{"compound": "SiO2 (amorphous, surface OH: 4.1 nm⁻²)", "system": "band of the bend of OH bonded to Si (3 modes per cell) at the reacting site after the step O-H* + HfCl4 → O-HfCl3* + HCl, in-plane cell area of 1.5 nm²", "method": "DFT-PBEsol", "remark": "not checked against measurements; one small patch, and a learned potential made the glass; the product may have lower forms", "IR band intensity per simulation cell (electric field along the surface normal) [km/mol]": 28}
{"compound": "pristine Ru(0001)", "system": "reaction Ru(EtCp)(dmpd) → C14H19Ru* + H* (by C-H scission; Ru(EtCp)(dmpd) = (2,4-dimethylpentadienyl)(ethylcyclopentadienyl)ruthenium) at a full inhibitor layer of butylphosphonic acid (bound by BuPO3H2 → PC4H10O3* + ½ H2; 5.7 per nm²), less one molecule per cell,, 1.57 nm² slab cell, gas phase at 10 Pa", "method": "transition-state theory on optB88-vdW//r2SCAN+rVV10", "remark": "not checked against measurements; a higher saddle may lie on the way; a product has no bond to the surface, and might desorb; an unconfirmed saddle; the reference layer relaxed to a lower form; with estimated vibrations", "log10 of the back-reaction rate constant in s⁻¹ at 250 °C": -6.7}
{"compound": "the reaction Ru(Me-amd)2(CO)2(g) + 6 Al(C2H5)3(g) → RuAl6(s) + 2 CH3CHNCH3(g) + 13 C2H4(g) + 6 C2H6(g) + 2 CO(g) + 2 NH3(g)", "system": "Me-amd: N,N'-dimethylacetamidinate", "method": "ωB97M-V with measured sublimation enthalpies and rev-vdW-DF2's formation energy of the solid", "remark": "this method missed its lab check", "reaction enthalpy ΔH at T = 298 K [eV]": 4.36}
{"compound": "dissociative ionization of gaseous SnHCl into SnH + Cl⁺ + 2 e⁻ by electron impact", "method": "r2SCAN-D4//ωB97X-D3(BJ)", "remark": "not checked against measurements", "E_th (thermochemical, 0 K) [eV]": 16.91}
{"compound": "N at a Σ3(110) twist GB in bcc Mo", "system": "areal solute density 1/0.84 nm⁻²", "method": "RPBE", "remark": "only its sign in r2SCAN was checked against measurements", "Δ(2γ_int) per solute atom in the Rice-Wang model, solute at its most stable site on either fracture surface (negative = embrittling) [eV]": -1.19}
{"compound": "clean Si(111)-2×2 with adatoms", "system": "band of the Si-Si stretch of SiH3 bonded to Si (mixed with the Si-Si stretch of SiH2 bonded to two Si; motion of the slab's own bonds; one mode per cell) at the reacting site after the step Si2H6(g) → Si2H5* + H* (at an adatom and the nearest rest atom (bare Si and bare Si)), 1.5 nm² cell", "method": "DFT-PBEsol", "remark": "not checked against measurements; the product may have lower forms", "IR band intensity per simulation cell (electric field along the surface normal) [km/mol]": 1.0}
{"compound": "bare (100) face of TiN", "system": "bis(ethylcyclopentadienyl)ruthenium adsorbed on a full inhibitor layer of trimethoxy(propyl)silane (bound by Si(nPr)(OMe)3 → SiC5H13O2* + CH3O*; 1.7 per nm²), A = 1.78 nm² per cell", "method": "r2SCAN+rVV10", "remark": "not checked against measurements; its electronic state is in doubt", "ΔE_ads for the molecularly adsorbed state (negative = stable) [eV]": -0.68}
{"compound": "elementary step *HI → *H + *I on the Si-terminated (10-12) surface of TaSi2", "method": "harmonic transition-state theory on r2SCAN+rVV10//rev-vdW-DF2", "remark": "the same calculation in rev-vdW-DF2 missed its lab check on barriers; the surface itself rearranges", "log10 of the backward rate constant in site⁻¹ s⁻¹ at 300 °C and unit coverages": -2.9}
{"compound": "SiH2SiH2(ads) → 2 SiH2(ads) on NiSi2(111) with Si termination", "method": "RPBE//rev-vdW-DF2", "remark": "not checked against measurements", "reaction energy E_rxn, non-interacting separate adsorbates [eV]": 0.48}
{"compound": "polar Pca2₁ phase of ZrO2 with 6.25 cat.% Gd and compensating vacancies on 1.56% of O sites", "system": "(001) film, +3% biaxial strain, Zr30Gd2O63 SQS cell, single domain, axis 1 = long axis, axis 3 ∥ P (fluorite reference)", "method": "DFT (r2SCAN)", "remark": "not checked against measurements", "C11 [GPa]": 119, "C22 [GPa]": 308, "C33 [GPa]": 324, "C23 [GPa]": 96, "C13 [GPa]": 39, "C12 [GPa]": 9}
{"compound": "dissociative attachment (e + LuH → Lu + H⁻, gas phase)", "method": "B2GP-PLYP-D3(BJ)//ωB97X-D3(BJ)", "remark": "not checked against measurements; includes a large, rough spin-orbit shift; an atom's spin-orbit lowering may be too small", "E_th (thermochemical, 0 K) [eV]": 2.56}
{"compound": "amorphous oxide of In and Ga in the atomic ratio 1:2", "system": "O atom (bonded to 3 Ga at 1.82 to 2.03 Å), melt-quench model no. 1, without defects", "method": "HSE06 on r2SCAN geometries", "remark": "such values missed their lab check; a learned potential made the glass", "C_Q (e²qQ/h) of ¹⁷O [MHz]": 5.35}